First-principles data

Task: estimate the r2SCAN shifted to the HSE06 gap result for Ca$_{3}$K$_{2}$O$_{10}$Si$_{3}$ (P$\bar{1}$, triclinic).
Answer: static refractive index n(0) 1.64, ε$_{inf}$ 2.68, n(589 nm) 1.65, long-wavelength birefringence 0.010, Δn at 589 nm 0.010 and constringence 65

Q: What does r2SCAN+rVV10 give for IrO$_{3}$Tl (R$\bar{3}$, rhombohedral)?
A: The shortest Ir–O bond length is 1.96 Å and the shortest Tl–O bond length is 2.49 Å.